First-principles data

* ordered PtGe0.125Si0.875 in Pm, no. 6: DFT (LDA) density of states within about 0.4 eV of the Fermi level 0.255 states/eV per atom
* ZrSiO4 in Pmn21: DFT (r2SCAN) hole mass (harmonic mean over directions) 1.845 m_e